First-principles data

We ran rev-vdW-DF2 on a BiCa4Te2Br(100) slab (#139) (film 6.3 angstroms in thickness) (remark: doubtful: it includes the strain energy of another functional's geometry) and found that its surface energy is 0.42 J/m².

When Ni4CaBaGe2 (#187) is calculated with GGA-PBEsol, the DOS near EF (about ±0.2 eV) is 0.675 states/eV per atom, the Voigt–Reuss–Hill shear modulus is 33.26 GPa, the VRH Young's modulus is 87.40 GPa, the C11 is 188.7 GPa, the C12 is 74.70 GPa and the C13 is 27.66 GPa.

When a substitutional phosphorus impurity at the selenium site (site 3 of 8) in Zn7HgSe8 (#6) (1-in-16 replacement) is calculated with r²SCAN, the unit cell dimension a is 6.976 angstrom, the lattice parameter b is 4.027 angstrom, the lattice parameter c is 13.46 angstrom, the mean distance between the dopant and its 4 nearest neighbours is 2.348 angstrom and the relative change in mean atomic volume is -1.051 %.

We ran r²SCAN on a (010)-oriented slab of PdMnTe4 (thickness ≈ 8 Å, indexed as {11-20} in the underlying hexagonal cell, Cd substituted for the outermost Mn) and found that its DOS near EF (about ±0.2 eV) is 0.474 states/eV per atom and its maximum atom-resolved spin moment is 3.217 μB.

When an Y3Si(010) slab (#62) (film 9.0 angstroms in thickness) is calculated with DFT-LDA, the DOS near EF (about ±0.2 eV) is 1.238 states/eV per atom.

When the (100) surface of Fe3PtNi3 (I4mm) (3.8 Å film) is calculated with r²SCAN, the magnetization M is 1.78 μ_B/atom.

When the (110) surface of Sr2Si (Pnma) (8.6 Å film) is calculated with HSE (remark: doubtful), the conduction band minimum below the vacuum level is 2.19 eV.

When a neutral vacant sulfur site (site 1 of 4) in MoNbS2Se2 (#6) (24 atoms per supercell, pure elements as reference) is calculated with r²SCAN+rVV10, the formation energy E_f is 3.79 eV.